## CrCu₃O₆ (R3)
r2SCAN+U results
energy above hull: 223 meV/atom
density: 5.78 g/cm³

## Ga₄LaZn (Cmcm)
r²SCAN results
reflectance (450 nm): 66 %
reflectance (550 nm): 68 %
reflectance (633 nm): 69 %
reflectance (650 nm): 70 %

## SnS2 (R-3m)
HSE results
calculated least direct gap: 2.63 eV
calculated band gap with spin-orbit coupling: 2.31 eV
calculated least direct gap with spin-orbit coupling: 2.62 eV
experimental value: SnS2 (CdI2 type (C6), P-3m1): smallest direct gap = 2.88 eV (direct transition, optical absorption); SnS2 (hexagonal, P-3m1): band gap = 2.3 eV

## C₁₂H₁₅ClN₄O₃ (P1̄)
r2SCAN+rVV10 results
hole mass (at 11° from b): 13 m_e
hole mass (at 8° from a): 40 m_e

## InPd₄Sc₅ (P4/mmm)
r²SCAN results
energy of formation: -0.83 eV per atom

## Ag₂C₂CdO₆ (R3̄)
r²SCAN results
electrons per atom (filled shells, O 2p): 4.9
band centre from the valence band top (filled shells, O 2p): -4.07 eV

## CuF₆Se (P1̄)
r²SCAN results
shear modulus: 21.5 GPa
Young's modulus: 50.6 GPa
Poisson ratio: 0.18
density: 4.12 g/cm³
hydrostatic bulk modulus: 21.8 GPa
universal anisotropy index: 2.9

## lithium neodymium tetraphosphate (C2/c)
r²SCAN results
electrons per atom (filled shells, Nd 5d): 1.1
band centre from the valence band top (filled shells, Nd 5d): -3.10 eV
electrons per atom (filled shells, P 3p): 1.1
band centre from the valence band top (filled shells, P 3p): -5.32 eV
electrons per atom (filled shells, O 2p): 5.0
band centre from the valence band top (filled shells, O 2p): -2.46 eV

## In₃Mg₄Zn (P4/mmm)
r²SCAN results
absorption of a small sphere in water (400 to 700 nm): 6.1 μm²/μm³
absorption of a small sphere in water (700 to 1350 nm): 2.4 μm²/μm³

## Bi₂CuTi₈ (C2/m)
r²SCAN results
mean Bader charge (Ti): 0.52 e
mean Bader charge (Cu): -1.28 e
mean Bader charge (Bi): -1.43 e

## FeMn₃Rh₄ (Pmmm)
r²SCAN results
largest spin moment within a sphere: 3.92 μB

## Ba₂NSbZn (P2₁/m)
r2SCAN+rVV10 results
bulk modulus: 45 GPa